rev-vdW-DF2 gives H2O adsorbed on Ru(0001) precovered with 2,3-dimethylbutadiene at 1.3 molecules per nm² (1.59 nm² cell, dmbd: 2,3-dimethylbutadiene) (remark: this method missed its lab check on clean surfaces; the clean surface's cell may differ in width) a change in adsorption energy from the clean surface (positive if weaker) of 0.04 eV.